We ran PBE on a sheet of HfZrVSe6 and found that its mean NN distance is 2.609 Å, its separation of the outermost nuclei along the surface normal is 3.248 Å, its lattice parameter along the a axis is 3.658 Å, its lattice parameter b is 18.98 Å, its average nearest-neighbor distance around Hf (CN = 6) is 2.671 Å and its average nearest-neighbor distance around Zr (CN = 6) is 2.685 Å.
We ran rev-vdW-DF2 on an isolated sheet of Sc₂Ge₂Se₅ (P3̄m1) (2 layers thick) and found that its mean NN distance is 2.718 Å, its separation of the outermost nuclei along the surface normal is 28.75 Å and its average interlayer spacing is 15.95 Å.
We ran PBE+D3(BJ) on a sheet of PtPBr (P3m1) (1 layer) and found that its mean NN distance is 2.484 Å, its separation of the outermost nuclei along the surface normal is 3.069 Å and its lattice parameter along the a axis is 3.484 Å.
When Re₂TaTi(110) (Fm3̄m) (film 8.9 angstroms in thickness) is calculated with PBE, the mean NN distance is 2.683 Å, the z_max − z_min of the slab's atomic positions is 6.656 Å and the shortest nearest-neighbor distance is 2.664 Å.
We ran PBE+D3(BJ) on an isolated sheet of MoSSe (P3̄m1) (2 layers thick) and found that its mean NN distance is 2.445 Å, its separation of the outermost nuclei along the surface normal is 9.402 Å and its average interlayer spacing is 6.100 Å.
When the (110) surface of rock-salt SrO (Fm-3m) (9.0 Å film) is calculated with LDA, the mean NN distance is 2.428 Å, the z_max − z_min of the slab's atomic positions is 7.007 Å and the shortest nearest-neighbor distance is 2.383 Å.
When the (11-20) surface of wurtzite MgSe (P63mc) (4.2 Å film) is calculated with r2SCAN, the mean NN distance is 2.498 Å, the z_max − z_min of the slab's atomic positions is 2.406 Å and the shortest nearest-neighbor distance is 2.498 Å.
When a (0001) film of Ag (about 7 Å thick, with Pd for the outermost Ag) is calculated with PBEsol, the mean NN distance is 2.785 Å, the separation of the outermost nuclei along the surface normal is 4.492 Å and the nearest-neighbor distance between a substituted site and the rest of the film is 2.785 Å.
We ran PBE on the (0001) facet of geikielite (magnesium metatitanate) (film 4.7 angstroms in thickness) and found that its mean NN distance is 1.822 Å, its z_max − z_min of the slab's atomic positions is 3.414 Å and its shortest nearest-neighbor distance is 1.756 Å.
We ran PBEsol on the (110) surface of Ti2AuCu (P4mm) (6.8 Å film) and found that its mean NN distance is 2.596 Å, its z_max − z_min of the slab's atomic positions is 4.574 Å and its shortest nearest-neighbor distance is 2.489 Å.
We ran PBEsol on Pt2Mo-type Ni₂Mo(110) (Immm) (film 10.5 angstroms in thickness) and found that its mean NN distance is 2.512 Å, its z_max − z_min of the slab's atomic positions is 8.319 Å and its shortest nearest-neighbor distance is 2.506 Å.
We ran PBEsol on AlIn₄As₂Sb₃(010) (Cm) (film 4.5 angstroms in thickness) and found that its mean NN distance is 2.600 Å, its z_max − z_min of the slab's atomic positions is 3.263 Å and its shortest nearest-neighbor distance is 2.441 Å.
When the (0001) surface of Sr3AlN3 (P63/m) (5.3 Å film) is calculated with PBEsol, the mean NN distance is 2.149 Å, the z_max − z_min of the slab's atomic positions is 2.724 Å and the shortest nearest-neighbor distance is 1.869 Å.
We ran PBEsol on the (001) surface of FeB-type YNi (Pnma) (5.4 Å film) and found that its mean NN distance is 2.524 Å, its z_max − z_min of the slab's atomic positions is 4.082 Å and its shortest nearest-neighbor distance is 2.454 Å.
We ran PBE on the (010) surface of orthorhombic MgSiN2 (Pna21) (9.7 Å film) and found that its mean NN distance is 1.800 Å, its z_max − z_min of the slab's atomic positions is 8.495 Å and its shortest nearest-neighbor distance is 1.647 Å.
We ran PBE on HZO(010) (Pc) (film 5.3 angstroms in thickness) and found that its mean NN distance is 2.005 Å, its z_max − z_min of the slab's atomic positions is 4.539 Å and its shortest nearest-neighbor distance is 1.997 Å.